DFT results

Ca₂MgO₃ (Immm), (0 1 0) facet, thickness t = 11.6 Å by GGA-PBEsol -> CBM depth below vacuum 1.18 eV
SbNbO₄ (C2/c) by HSE -> ΔEf -2.11 eV/atom
TaWCN (P-6m2), V_Ta× center, 32-atom supercell by r²SCAN -> average outward displacement of the defect's nearest neighbors 0.060 Å, maximum displacement of a host atom from its unrelaxed position 0.105 Å
Cd₃S₂Te (Fdd2), Bi_Te center, 1 out of 4 by r²SCAN -> unit-cell edge length a 8.664 Å, unit-cell edge length b 26.08 Å, lattice parameter c 12.10 Å, average distance from the impurity site to the 4 nearest atoms 2.861 Å, change in average atomic volume 0.545 %
Sr2Ca6RhAg (Fm-3m) by r²SCAN -> D(E) averaged from about 0.4 eV below to about 0.4 eV above EF 0.754 states/eV per atom
Al2GaP2As (Imm2), Sn substituting for Al (next to 2 As and 2 P), 1 in 10 by r²SCAN -> unit-cell edge length a 3.934 Å, unit-cell edge length b 3.921 Å, lattice parameter c 16.71 Å, average distance from the impurity site to the 4 nearest atoms 2.569 Å, change in average atomic volume 1.415 %
Ir3Si (I4/mcm), (101) surface, 10.9 Å film by rVV10 -> work function 5.25 eV
Hf3Rh2PdAl3 (P-62m) by PET-OMat-S (machine-learned potential) -> lowest Γ-point phonon frequency excluding acoustic modes (imaginary reported as negative) 86.79 cm-1